Computed values

1. rhombohedral Al5P4As in #160: LDA E_form -0.59 eV/atom
2. rhombohedral NiLuCa3O6 in #167: PBE+U E_form -2.94 eV/atom
3. orthorhombic HgCd2S2Se in #44: PET-OMat-S (machine-learned potential) E_form -0.47 eV/atom
4. Rb2AgMn3F12 in R-3m: PBE+U E_form -2.73 eV/atom
5. tetragonal Mg4NAsCl2 in #119: AM05 E_form -1.00 eV/atom
6. monoclinic VKRbF6 in #4: PBE+U E_form -3.17 eV/atom
7. ZrTa2C3 in P21/m: PBE (remark: doubtful: it includes the strain energy of another functional's geometry) E_form -0.81 eV/atom
8. orthorhombic SiZr3O8 in #25: LDA E_form -3.48 eV/atom
9. ZnSiSb2 in P3m1: PET-MAD-S 1.6 (machine-learned potential) E_form 0.04 eV/atom
10. trigonal Zn5CdO6 in #156: PBEsol E_form -1.37 eV/atom
11. C49 HfSi2: PBEsol E_form -0.66 eV/atom
12. Ti2Ta2Si3Ge in Pmm2: PBEsol E_form -0.43 eV/atom